Computed values

Task: estimate the r2SCAN+rVV10 result for a parallel-oriented AlS-on-PtS<sub>2</sub> heterobilayer (GaSe-type AlS), AbC-BccB (sites lettered from the bottom, anions in capitals, strained to a common lattice) (remark: not checked against measurements).
Answer: energy relative to AbC AbbA stacking -0.35 meV per unit cell, interlayer spacing between the facing atomic planes 3.175 Å, electrostatic potential step (vacuum above minus below) 119.7 mV, interlayer shear mode of rigid layers 17.9 cm-1, interlayer breathing mode of rigid layers 35.0 cm-1 and electron transfer from the lower layer to the upper -3.40 ×10¹² cm⁻²

Q: What does rev-vdW-DF2 give for a bilayer of GaSe-type GaInS2 (S-In-Ga-S from the bottom) on HfSe2 in AbC CaaC stacking (sites lettered from the bottom, anions in capitals, strained to a common lattice) (remark: not checked against measurements; sensitive to the choice of valence shells)?
A: The energy relative to AbC AbbA stacking is 77.53 meV per unit cell and the interlayer spacing between the facing atomic planes is 3.615 Å.

Q: What does r2SCAN+rVV10 give for a bilayer of GaSe-type GaInSe2 (Se-In-Ga-Se from the bottom) on ZrSe2 with its upper layer shifted 5/6 of the cell's long diagonal from AbC CaaC stacking (sites lettered from the bottom, anions in capitals, strained to a common lattice, AbC AbbA is at 1/3) (remark: not checked against measurements)?
A: The energy relative to AbC AbbA stacking is 49.17 meV per unit cell, the interlayer spacing between the facing atomic planes is 3.503 Å and the electrostatic potential step (vacuum above minus below) is 343.9 mV.

Task: estimate the optB86b-vdW result for a bilayer of GaSe-type Ga2SeTe (Te-Ga-Ga-Se from the bottom) on ZrSe2 in AbC CaaC stacking (sites lettered from the bottom, anions in capitals, strained to a common lattice) (remark: not checked against measurements; rough, as the gap is nearly or fully closed; sensitive to the choice of valence shells).
Answer: energy relative to AbC AbbA stacking 87.33 meV per unit cell and interlayer spacing between the facing atomic planes 3.825 Å

Task: estimate the HSE06-D3(BJ) on r2SCAN+rVV10 geometries result for a parallel bilayer of GaSe-type AlSe on SnS2 midway between AbC AbbA and AbC BccB stacking (sites lettered from the bottom, anions in capitals, strained to a common lattice) (remark: not checked against measurements; sensitive to the layer spacing, which this method didn't relax).
Answer: energy relative to AbC AbbA stacking 22.21 meV per unit cell

Q: What does r2SCAN+rVV10 give for a bilayer of GaSe-type Ga2SSe (Se-Ga-Ga-S from the bottom) on ZrS2 with its upper layer shifted 7/12 of the cell's long diagonal from AbC CaaC stacking (sites lettered from the bottom, anions in capitals, strained to a common lattice, AbC AbbA is at 1/3) (remark: not checked against measurements)?
A: The energy relative to AbC AbbA stacking is 16.45 meV per unit cell, the interlayer spacing between the facing atomic planes is 3.255 Å and the electrostatic potential step (vacuum above minus below) is -151.3 mV.